amorphous mixed oxide of indium, gallium and zinc in the atomic proportions 5:1:3, O atom (bonded to 3 In and 1 Zn; 3.12 Å from the defect) at interstitial H (charge -1; as a hydroxyl; nearest metals Zn at 2.3 Å, In at 2.6 Å, Ga at 2.8 Å, In at 2.9 Å and Zn at 3.0 Å); HSE06 on r2SCAN geometries (remark: such values missed their lab check; a learned potential made the glass; it may ionize in a larger cell; metals trap two of the electrons, and in HSE06 such forms are almost never as stable as charge +1); C_Q (e²qQ/h) of ¹⁷O: -2.11 MHz